First-principles data

monoclinic Ag2Au3Cu (space group C2/m), uniaxially strained by +3% along [010] by HSE12s+SOC → cell volume per atom 16.7 Å³/atom
monoclinic stannous bromide (space group C2/m), at the lattice parameters of SnCl2 by r²SCAN+rVV10 → average nearest-neighbor distance 2.840 Å, average first-shell bond length around the Br site 2.898 Å
FeSi-type AlPt, under uniaxial strain of +3.6% in the [111] direction, other dimensions fixed by GGA-PBEsol → electronic density of states near the Fermi level (within about 0.2 eV) 0.218 states/eV per atom, E(ε) − E(0) 16.42 meV per atom, uniaxial stress (+ tensile, − compressive) 9.608 GPa
hexagonal InN2SZr4 (space group P-6m2) by GGA-PBEsol → heat of formation -1.53 eV per atom
monoclinic AgCNS (space group Cm) by PET-OMAD-S (machine-learned potential) → highest Gamma-point phonon wavenumber of the calculated cell 2175 1/cm
Mg2SeTe (space group I-42d) by GW (G0W0@r²SCAN) → theoretical band gap 3.96 eV
Mg2Hg4Se5S (space group Cm), -0.75% biaxial strain in the (100) plane by GGA-PBEsol (remark: without LO-TO splitting) → top zone-centre optical mode 341 1/cm
orthorhombic CLiNO (space group Cmcm) by r²SCAN+D3(BJ) → heat of formation -0.32 eV per atom
tetragonal CHgNiRh2 (space group P4/mmm) by MACE-MPA-0 (machine-learned potential) → cell volume per atom 13.1 Å³/atom
rhombohedral Al2As7BGa4 (space group R3m) by MS-B86bl → theoretical band gap 0.32 eV
Rh3CuIn4 (space group P4/mmm) by GGA-PBEsol → C33 188.3 GPa, C44 75.85 GPa, isotropic Poisson ratio (VRH) 0.352, polycrystalline P-wave velocity 4.540 km s⁻¹, S-wave velocity of the polycrystalline material 2.171 km s⁻¹, θ_D from elastic constants 287.2 K
In4BAs5 (space group R3m) by PET-OMat-S (machine-learned potential) → isotropic shear modulus μ (Hill approximation) 22.06 GPa, Young's modulus (Voigt–Reuss–Hill average) 58.20 GPa, C11 76.03 GPa, C12 44.29 GPa, C13 32.65 GPa, C33 115.7 GPa
orthorhombic CNV2 (space group Amm2) by r²SCAN → e-ph coupling constant 0.557, electron MFP at 300 K 3.423 nm
tetragonal CoEuFeP2 (space group I-4m2) by r²SCAN → frequency of the lowest Γ-point optical mode (negative values denote imaginary frequencies) 106.0 1/cm
monoclinic Li5NaO6 (space group Cm) by LDA → theoretical band gap 2.56 eV
Mo (space group Im-3m), -3% uniaxial strain along [001] by PET-MAD-S 1.6 (machine-learned potential) → E(ε) − E(0) 11.99 meV per atom, uniaxial stress (+ tensile, − compressive) -8.249 GPa
orthorhombic Ge2MgS2Se (space group Immm) by PET-OMat-S (machine-learned potential) (remark: without LO-TO splitting) → top zone-centre optical mode 217 1/cm
Fr2Se2S (space group Cmc21) by GGA-PBEsol → cell volume per atom 37.8 Å³/atom
tetragonal As2CsKMg2 (space group P4mm) by HSE → theoretical direct band gap 1.786 eV
cubic GaHfRhRu (space group F-43m) by LDA → heat of formation -0.82 eV per atom
rhombohedral AlCTi2 (space group R-3m), -0.5% (11-20) biaxial strain by PBEsol+DMFT → largest lasting magnetic moment of any d shell in the paramagnetic regime 0.047 Bohr magnetons, largest equal-time local magnetic moment of any d shell 1.552 Bohr magnetons, effective mass enhancement 1.098
Sc2HfIr2 (space group P-3m1) by PET-MAD-S 1.6 (machine-learned potential) → frequency of the lowest Γ-point optical mode (negative values denote imaginary frequencies) 118.0 1/cm
orthorhombic Ge3HfO8 (space group Cmmm) by GGA-PBEsol → cell volume per atom 10.2 Å³/atom
tetragonal AuCaGe2Pd (space group I-4m2) by PET-OMat-S (machine-learned potential) → cell volume per atom 20.2 Å³/atom
orthorhombic CGe4SiSn2 (space group Fmm2), uniaxially strained by +1.6% along [001] by r²SCAN → a 7.833 Å, b lattice parameter 7.927 Å, c 11.37 Å, ρ_calc 5.345 g/cm3, average nearest-neighbor distance 2.264 Å, shortest C–neighbor distance in the first coordination shell 2.067 Å
orthorhombic LuN3W (space group Ama2) by DD-RSH-CAM → theoretical direct band gap 3.241 eV
tetragonal Co4NiSc5 (space group P4/mmm) by SevenNet-l3i5 (machine-learned potential) → heat of formation -0.43 eV per atom
monoclinic ordered Zr0.5Ti0.5Te2 (space group P2/m), +3.6% [010]/[100] shear strain by r²SCAN+D3(BJ) → frequency of the lowest Γ-point optical mode (negative values denote imaginary frequencies) 76.27 1/cm
tetragonal Sc3Ti3W2Zn4 (space group I4/mmm) by optB88-vdW (remark: doubtful: it includes the strain energy of another functional's geometry) → heat of formation -0.14 eV per atom
orthorhombic Ge2Si2Ti3V (space group Pmmm) by r²SCAN → heat of formation -0.41 eV per atom
C2MgN2S2 (space group P21/c), on the lattice of C2HgN2S2 by rVV10 → frequency of the lowest Γ-point optical mode (negative values denote imaginary frequencies) -49.15 1/cm
PdNiO2 (space group R-3m) by GGA-PBEsol → cell volume per atom 10.4 Å³/atom